| Crystal | Space group | System | Method | Remark | Heat of formation [eV per atom] | experiment |
|---|---|---|---|---|---|---|
| Ti3Si4C7 | R3m | - | HSE06 | - | -0.21 | - |
| Rh$_{2}$BaGe$_{2}$ | I4/mmm | - | PBEsol | - | -0.77 | - |
| AlIn$_{2}$As$_{2}$Sb | Cm | - | PBEsol | - | -0.19 | - |
| Ta$_{2}$CSb$_{2}$ | R-3m | two-dimensional structure, 1 layer | MACE-MPA-0 (machine-learned potential) | doubtful: it includes the strain energy of another functional's geometry | -0.34 | - |
| ordered Mg$_{3}$Si$_{1.5}$Ge$_{0.5}$ | Amm2 | - | r2SCAN | - | -0.08 | - |
| Sn$_{3}$La$_{6}$N$_{2}$ | I4/mmm | - | HSE06 | doubtful: it includes the strain energy of another functional's geometry | -1.13 | - |
| Hf$_{8}$B$_{5}$C$_{3}$ | I4/mmm | - | HSE06 | doubtful: it includes the strain energy of another functional's geometry | -0.65 | - |
| rutile WO2 | P42/mnm | - | PBEsol | - | -1.96 | WO2 (P21/c): formation enthalpy -589.5 kJ/mol (298.15 K) |